Task: estimate the HSE06 result for Cs₂Te₂ (Cmmm, no. 65).
Answer: computed least direct gap 1.34 eV

Q: What does HSE06 give for RhSbSe (P2₁3, no. 198)?
A: The computed least direct gap is 1.54 eV.

Q: What does HSE06 give for Li2BaCaBi2 (P-3m1)?
A: The computed least direct gap is 1.18 eV.

Experimentally, InSe (rhombohedral, R3m) has a smallest direct gap of 1.35 eV.
Task: estimate the HSE06 result for monoclinic InSe (C2/m).
Answer: computed least direct gap 1.87 eV

Task: estimate the HSE06 result for elpasolite K₂NaScF₆.
Answer: computed least direct gap 9.18 eV

Q: What does HSE06 give for Fr₂Ba₂AsP (P4mm, no. 99)?
A: The computed least direct gap is 1.31 eV.

Q: What does r2SCAN+rVV10 give for LiGaI4 (Pc)?
A: The computed least direct gap is 3.01 eV.

Measurements on AgInSe2 (I-42d) find a band gap of 1.2 eV (chalcopyrite, 298 K) and a density of 5.81 g/cm³ (chalcopyrite, X-ray).
Task: estimate the HSE06+D3 result for chalcopyrite silver indium selenide.
Answer: computed least direct gap 1.00 eV, density 5.87 g/cm³ and energy above competing phases -19 meV/atom